Calculated properties

* Ir(111)-(2×2)-O (θ = 1/4, fcc sites), Cl atom (bonded to Ir of the surface) of reacted WOCl4 (split into Cl3OW (on Ir and O) and Cl (on Ir)), coverage 0.98 × 10¹⁴ cm⁻²: PBEsol ΔSCF on r²SCAN+rVV10 geometries (remark: its lab check passed, but had no case like this; other products may be lower) core-level Cl 2p3/2 binding energy (from the Fermi level, calibrated to one measured line) 197.04 eV
* HfO2(-111) (monoclinic, hydroxylated, 2.3 terminal OH nm⁻² + 2.3 bridging OH nm⁻²), Cl atom (bonded to Hf; accepting an H bond from O) of intact adsorbed HfCp2Cl2, coverage 0.76 × 10¹⁴ cm⁻²: PBEsol ΔSCF on r²SCAN+rVV10 geometries (remark: its lab check passed, but had no case like this) core-level Cl 2p3/2 binding energy (from the vacuum level of the adsorbate-free surface, calibrated to one measured line) 203.34 eV
* Ru(0001)-p(2×2)-O (θ = 1/4, hcp sites), Cl atom (bonded to W, and to 2 Ru of the surface) of intact adsorbed WCl5, coverage 0.99 × 10¹⁴ cm⁻²: PBEsol ΔSCF on r²SCAN+rVV10 geometries (remark: its lab check passed, but had no case like this) core-level Cl 2p3/2 binding energy (from the Fermi level, calibrated to one measured line) 199.11 eV
* Pt(111) (clean surface), Cl atom (in Cl4Ta; bonded to Ta, and to Pt of the surface; one of 2 alike) of the adsorbed product of the step TaCl5 → TaCl4* + Cl*, coverage 0.94 × 10¹⁴ cm⁻²: r²SCAN ΔSCF on r²SCAN+rVV10 geometries (remark: its lab check passed, but had no case like this; the program warned about the relaxation's electronic state; the product may have lower forms) core-level Cl 2p3/2 binding energy (from the Fermi level, calibrated to one measured line) 197.91 eV
* GaN(10-10) with 1 ML of NH2 on Ga and 1 ML of H on N (1 ML = one per top-layer atom of that element), Cl atom (bonded to Mo; Cl-Mo 2.56 Å) of intact adsorbed MoO2Cl2, coverage 1.01 × 10¹⁴ cm⁻²: r²SCAN ΔSCF on r²SCAN+rVV10 geometries (remark: its lab check passed, but had no case like this) core-level Cl 2p3/2 binding energy (from the vacuum level of the adsorbate-free surface, calibrated to one measured line) 202.09 eV
* Cu(110) (clean surface), Cl atom (bonded to 2 Cu of the surface) of the adsorbed product of the step MoCl5 → MoCl4* + Cl*, coverage 0.93 × 10¹⁴ cm⁻²: PBEsol ΔSCF on r²SCAN+rVV10 geometries (remark: its lab check passed, but had no case like this; the product may have lower forms) core-level Cl 2p3/2 binding energy (from the Fermi level, calibrated to one measured line) 198.10 eV
* Co(0001) (clean surface), Cl atom (bonded to 3 Co of the surface; one of 4 alike) of reacted GeCl4 (split into Ge (on Co) and 4 × Cl (on Co)), coverage 1.19 × 10¹⁴ cm⁻²: RPBE ΔSCF on r²SCAN+rVV10 geometries (remark: its lab check passed, but had no case like this; other products may be lower) core-level Cl 2p3/2 binding energy (from the Fermi level, calibrated to one measured line) 198.64 eV
* clean anatase TiO2(101), Cl atom (in Cl2HSi; bonded to Si, and to Ti of the surface; one of 2 alike) of reacted SiHCl3 (split into Cl2HSi (on O and Ti) and Cl (on Ti)), coverage 0.86 × 10¹⁴ cm⁻²: HSE06 ΔSCF on r²SCAN+rVV10 geometries (remark: its lab check passed, but had no case like this; other products may be lower) core-level Cl 2p3/2 binding energy (from the vacuum level of the adsorbate-free surface, calibrated to one measured line) 205.59 eV